DFT results

- H-terminated Si(001)-(2×1), band of the bend of GeH bonded to Ge and two Si (4 modes per cell) at the reacting site before the step BH3(g) + H* → BH2* + H2(g) (at a surface Ge atom next to Ge), 2.4 nm² per periodic cell: PBEsol (remark: not checked against measurements) infrared intensity (per cell, field normal to the surface) 0.2 km/mol